Computed values

| Compound | Symmetry | Method | Remark | Alloy formation enthalpy from the Pm-3m parent compounds Pd3Sn and La3Sn [meV/atom] |
|---|---|---|---|---|
| LaPd5Sn2 | I4/mmm | vdW-DF-C09 | doubtful: it includes the strain energy of another functional's geometry | -37.12 |
| tetragonal La5PdSn2 | #139 | LDA (VWN) | doubtful: it includes the strain energy of another functional's geometry | 17.78 |